| compound | space group | system | method | remark | result | expt. |
|---|---|---|---|---|---|---|
| 2H-WSe2 | P63/mmc | interstitial Au | DD-RSH-CAM | a lower state may be missing; spin-orbit coupling matters here, and is left out; less sure for a partly filled d or f shell; a charge may not be stable; this method missed its lab check | (0/+1) thermodynamic transition level above the valence band edge 1.10 eV; donor ionization energy (0/+1) 0.41 eV; acceptor ionization energy (-1/0) 1.29 eV; (-1/0) thermodynamic transition level below the conduction band edge 0.22 eV | - |
| substrate-free 1L 2H-MoSe2 with one Y adatom | - | - | r2SCAN+rVV10+SOC | the same atoms are lower as another defect; such values missed their lab check | (0/+1) thermodynamic transition level above the valence band edge 0.91 eV; donor ionization energy (0/+1) 0.55 eV; ε(+1/0) − E_vac -4.57 eV; acceptor ionization energy (-1/0) 1.73 eV; (-1/0) thermodynamic transition level below the conduction band edge -0.27 eV; ε(0/-1) − E_vac -3.75 eV | - |
| tetragonal barium metatitanate | - | phosphorus atom occupying a barium lattice site | DD-RSH-CAM | the perfect host is probably unstable at 0 K | (+1/+3) thermodynamic transition level above the valence band edge 2.66 eV; (+1/+3) thermodynamic transition level below the conduction band edge 1.70 eV | - |
| Mn substitutional at the W site of freestanding single-layer 2H-WS2 | - | - | rev-vdW-DF2 | its spin or shape changed in this method; such values missed their lab check | (0/+1) thermodynamic transition level above the valence band edge 0.62 eV; donor ionization energy (0/+1) 1.25 eV; ε(+1/0) − E_vac -5.31 eV; acceptor ionization energy (-1/0) 1.59 eV; (-1/0) thermodynamic transition level below the conduction band edge 0.27 eV; ε(0/-1) − E_vac -4.34 eV | - |
| Ge (germanium) | - | monovacancy, ground-state structure at each charge state q | r²SCAN | the spin is unsure | (-2/-1) thermodynamic transition level above the valence band edge 0.28 eV; linear pressure coefficient of ε(-1/-2) − E_VBM -9 meV/GPa; pressure dependence of the (-1/-2) level depth below EC, d(EC − ET)/dP 56 meV/GPa | - |
| InGaZnO4 (indium gallium zinc oxide) | P2/m, #10 | pair made of fluorine in an interstitial position and a tungsten atom occupying an indium lattice site, ordered-cation model, ground-state structure for each q | r²SCAN | not checked against measurements | (+1/+2) thermodynamic transition level above the valence band edge 1.54 eV; linear pressure coefficient of ε(+2/+1) − E_VBM -21 meV/GPa; pressure dependence of the (+2/+1) level depth below EC, d(EC − ET)/dP 41 meV/GPa | - |
| HfZrO4 | Pc | N on O's site next to a vacancy of O, an ordered alloy, in its lowest form at each charge | HSE06 | its two charges lie on unlike sites or axes; not checked against measurements | acceptor ionization energy (-1/0) 4.09 eV; linear pressure coefficient of ε(0/-1) − E_VBM 1 meV/GPa; pressure dependence of the (0/-1) level depth below EC, d(EC − ET)/dP 9 meV/GPa | - |
| GaAl7N8 | Cm, #8 | bismuth atom occupying a gallium lattice site, ordered alloy | G0W0@r2SCAN + r2SCAN relaxation energies | spin-orbit coupling matters here, and is left out; an unsure finite-size correction; the host's gap may be too narrow; not converged with the cell's size; not checked against measurements | (+1/+2) thermodynamic transition level above the valence band edge 2.08 eV | - |
| cristobalite-like germanium(IV) selenide | I-42d, #122 | tin atom occupying a selenium lattice site | G0W0@r2SCAN + r2SCAN+rVV10 relaxation energies | not converged with the cell's size; not checked against measurements | (0/+2) thermodynamic transition level above the valence band edge 0.67 eV | - |
| monoclinic diarsenic triselenide | P2_1/c, #14 | silicon atom occupying a selenium lattice site, site 4e (2 × As, mean bond length 2.43 Å) | G0W0@r2SCAN + r2SCAN+rVV10 relaxation energies | a charge may not be stable; not converged with the cell's size; not checked against measurements | (0/+1) thermodynamic transition level above the valence band edge 0.76 eV | - |
| yttrium aluminum garnet (Y3Al5O12) | - | carbon atom occupying an aluminum lattice site, Wyckoff position 24d, coordinated by 4 O at an average distance of 1.77 Å | DD-RSH-CAM | the host's gap may be too wide; this method missed its lab check | (-1/+1) thermodynamic transition level above the valence band edge 6.38 eV; (-1/+1) thermodynamic transition level below the conduction band edge 1.71 eV | - |
| alpha-trisilicon tetranitride | P31c, #159 | lead atom occupying a silicon lattice site, Wyckoff position 6c, coordinated by 4 N at an average distance of 1.74 Å | r2SCAN with HSE06 band edges | spin-orbit coupling matters here, and is left out; the host's gap may be too narrow | (-2/0) thermodynamic transition level above the valence band edge 3.31 eV; (-2/0) thermodynamic transition level below the conduction band edge 2.82 eV | - |
| adsorbed Hf atom (Hf_ad) on free-standing monolayer 1T-SnS2 | - | - | r2SCAN+rVV10+SOC | depends on the cell's size; the same atoms are lower as another defect; such values missed their lab check | (0/+1) thermodynamic transition level above the valence band edge 1.43 eV; donor ionization energy (0/+1) 0.53 eV; ε(+1/0) − E_vac -5.68 eV; acceptor ionization energy (-1/0) 2.23 eV; (-1/0) thermodynamic transition level below the conduction band edge -0.27 eV; ε(0/-1) − E_vac -4.88 eV | - |
| 3R-moly disulfide | R3m, #160 | cobalt in an interstitial position | G0W0@r2SCAN + r2SCAN+rVV10 relaxation energies | a lower state may be missing; less sure for a partly filled d or f shell; a charge may not be stable; not converged with the cell's size; not checked against measurements | acceptor ionization energy (-1/0) 0.83 eV | - |
| monoclinic hafnium(IV) oxide | - | phosphorus in an interstitial position | HSE06 | a lower state may be missing; an unsure finite-size correction; the host's gap may be too narrow; this method missed its lab check | (+3/+5) thermodynamic transition level above the valence band edge 1.78 eV; (+3/+5) thermodynamic transition level below the conduction band edge 3.91 eV | - |
| InP (indium monophosphide) | - | chlorine in an interstitial position | DD-RSH-CAM | a lower state may be missing; this method missed its lab check | (-1/+1) thermodynamic transition level above the valence band edge 1.08 eV; (-1/+1) thermodynamic transition level below the conduction band edge 0.37 eV | - |
| Si (elemental silicon) | - | titanium in an interstitial position, ground-state structure at each charge state q | DD-r2SCAN | - | (+1/+2) thermodynamic transition level above the valence band edge 0.06 eV; linear pressure coefficient of ε(+2/+1) − E_VBM -11 meV/GPa; pressure dependence of the (+2/+1) level depth below EC, d(EC − ET)/dP -6 meV/GPa | Si (Fd-3m): defect level above the valence band = 0.29 eV (for Ti, double donor, interstitial Ti, trap H180, apparent activation energy, DLTS) |
| AlSb | F-43m | N on Sb's site | HSE06 | a charge may not be stable; spin-orbit coupling matters here, and is left out | (-2/-1) thermodynamic transition level above the valence band edge 1.62 eV; (-2/-1) thermodynamic transition level below the conduction band edge 0.13 eV | - |
| bixbyite diindium trioxide | Ia-3, #206 | osmium atom occupying an indium lattice site, ground-state structure at each charge state q | HSE06 | its two charges lie on unlike sites or axes; not checked against measurements | (+2/+3) thermodynamic transition level above the valence band edge 0.60 eV | - |
| ferroelectric lithium metaniobate | R3c, #161 | tungsten in an interstitial position | r2SCAN with HSE06 band edges | a lower state may be missing; spin-orbit coupling matters here, and is left out; less sure for a partly filled d or f shell; an unsure finite-size correction; the host's gap is unsure; the guest may have taken a host atom's site | (+5/+6) thermodynamic transition level above the valence band edge 3.23 eV; (+5/+6) thermodynamic transition level below the conduction band edge 1.80 eV; (+2/+5) thermodynamic transition level above the valence band edge 3.62 eV; (+2/+5) thermodynamic transition level below the conduction band edge 1.41 eV | - |
| AlN (aluminium nitride) | - | pair made of a missing aluminum atom and a beryllium atom occupying an aluminum lattice site, total spin moment of 1 μB in the -1 charge state and 0 μB in the -2 charge state | r²SCAN | the spin is unsure; may be a broken-symmetry spin state; the pair isn't bound at some charges; this method missed its lab check | (-2/-1) thermodynamic transition level above the valence band edge 1.80 eV; (-2/-1) thermodynamic transition level below the conduction band edge 3.11 eV | - |
| tetragonal lead(II) titanate | P4mm, #99 | chromium in an interstitial position | DD-RSH-CAM | a lower state may be missing; less sure for a partly filled d or f shell; an unsure finite-size correction; this method missed its lab check | (+3/+6) thermodynamic transition level above the valence band edge 0.33 eV; (+3/+6) thermodynamic transition level below the conduction band edge 3.55 eV | - |
| Sc_i in amorphous Si3N4 | - | average of the lowest-energy sites of the cells | PBEsol on r2SCAN geometries | not checked against measurements; a learned potential made the glass; the guest binds to a flaw of the glass in some cells; charge or spin leaves the guest in some cells | (0/+1) thermodynamic transition level above the valence band edge 2.23 eV | - |
| monoclinic zirconium(IV) oxide | P2_1/c, #14 | nitrogen in an interstitial position | r2SCAN with HSE06 band edges | a lower state may be missing; the host's gap may be too narrow | (+2/+3) thermodynamic transition level above the valence band edge 1.05 eV; (+2/+3) thermodynamic transition level below the conduction band edge 4.15 eV; (+1/+2) thermodynamic transition level above the valence band edge 1.96 eV; (+1/+2) thermodynamic transition level below the conduction band edge 3.25 eV | - |